First-principles data

PBE+D3(BJ) run on rhombohedral BiSbSeTe2 (R3m), isolated sheet, 2 layers (remark: doubtful) finished: valence band maximum below the vacuum level = 4.83 eV
PBEsol run on tetragonal ZnSO4 (100) (I-4), 10.0 Å film finished: valence band maximum below the vacuum level = 8.33 eV
PBEsol run on GaAlO3, (100) film, about 12 Å thick (on the ordered crystal's own axes), with In for the outermost Al finished: valence band maximum below the vacuum level = 6.64 eV
PBEsol run on Al4InGaTe2Se4, isolated sheet (remark: doubtful) finished: valence band maximum below the vacuum level = 5.50 eV
HSE06 run on Cr3AlO4Cl4, neutral O vacancy (next to 4 Cr) in a sheet, 24-atom cell (remark: doubtful) finished: valence band maximum below the vacuum level = 6.42 eV
PBE run on trigonal In6SbAs2P3 (10-10) (P31m), 6.5 Å film finished: valence band maximum below the vacuum level = 5.16 eV
PBE+D3(BJ) run on orthorhombic ordered SnS1.5Se0.5 (Pmc2_1), isolated sheet, 2 layers (remark: doubtful) finished: valence band maximum below the vacuum level = 6.08 eV
PBEsol run on monoclinic ordered Mg0.25Zn0.75S0.75Se0.25 (010) (Cm), 7.8 Å film finished: valence band maximum below the vacuum level = 6.16 eV
PBE+D3(BJ) run on In4Se3S (Pmn21), sheet, 2 layers (remark: doubtful) finished: valence band maximum below the vacuum level = 5.83 eV
PBEsol run on InGaN2, (010) film, about 12 Å thick (on the ordered crystal's own axes), with Y for the outermost In finished: valence band maximum below the vacuum level = 3.05 eV
LDA run on CdI2-type HfS2, isolated sheet, 3 layers finished: valence band maximum below the vacuum level = 6.59 eV
RPBE+U run on Zn3SSe2 (P63mc), (10-10) surface, 3.4 Å film finished: valence band maximum below the vacuum level = 5.84 eV
PBE run on theta-Al2O3 (100), 5.7 Å film finished: valence band maximum below the vacuum level = 7.15 eV
PBE run on tetragonal YSc2In2N5 (110) (I4mm), 9.4 Å film finished: valence band maximum below the vacuum level = 3.82 eV
PBE run on monoclinic Nb2S5 (100) (C2), 15.6 Å film finished: valence band maximum below the vacuum level = 6.33 eV
PBE run on ordered W0.5Mo0.5Te0.5S1.5, isolated sheet (remark: doubtful) finished: valence band maximum below the vacuum level = 4.83 eV
r²SCAN run on monoclinic InGa4AlN6 (010) (Cm), 14.7 Å film finished: valence band maximum below the vacuum level = 6.20 eV
WC run on rhombohedral ordered LiTa0.5Nb0.5O3 (11-20) (R-3), 10.4 Å film (remark: doubtful: the cells may differ in a second way, such as a distortion that only some of them made, so their differences needn't come from the stated change) finished: valence band maximum below the vacuum level = 6.83 eV
LDA run on BeZnSTe (R3m), (11-20) surface, 7.8 Å film finished: valence band maximum below the vacuum level = 5.55 eV
PBEsol run on In3AsSb2 (Imm2), (010) surface, 6.8 Å film finished: valence band maximum below the vacuum level = 4.77 eV
r²SCAN run on GaAs (110), 12.2 Å film finished: valence band maximum below the vacuum level = 5.20 eV [measured: ionisation energy 5.5 eV (zinc blende, single crystal, (110) face, cleaved in UHV)]
r2SCAN+rVV10 run on 3R-MoSe2, isolated sheet, 1 layer finished: valence band maximum below the vacuum level = 5.53 eV
PBE+D3(BJ) run on rhombohedral CdCl2 (R-3m), isolated sheet, 3 layers finished: valence band maximum below the vacuum level = 7.96 eV
PBE+D3(BJ) run on trigonal ordered Hf0.75Zr0.25SSe (P3m1), isolated sheet, 1 layer finished: valence band maximum below the vacuum level = 5.72 eV